Computed values

| Formula | Method | Distance to the nearest Nb atom (at its lowest site) [Å] | Height above the clean surface's outermost atom (at its lowest site) [Å] | Bader charge (at its lowest site) [e] | Magnitude of its Hirshfeld spin moment (at its lowest site) [μB] |
|---|---|---|---|---|---|
| a single Au adatom on Nb(110) | r²SCAN+rVV10 | 2.69 | 2.07 | -0.72 | 0.00 |